α-cristobalite SiO₂(101) with single silanols (one OH per surface Si) at 4.9 per nm², reaction O-SiH2(NEt2)* + H2O + H2O → O-SiH2(OH)* + HNEt2 + H2O (co-reactant's ligand exchange; following O-H* + SiH2(NEt2)2 → O-SiH2(NEt2)* + HNEt2; the grafted Si is bonded to one O of the surface), periodic surface cell, 1.63 nm² by r2SCAN+rVV10 (remark: this method missed its lab check on barriers; a higher saddle may lie on the way) → activation energy with respect to the adsorbed reactant 0.94 eV, relative energy of the transition state (zero = separated reactants) -0.20 eV, reverse reaction barrier measured from an intermediate 1.02 eV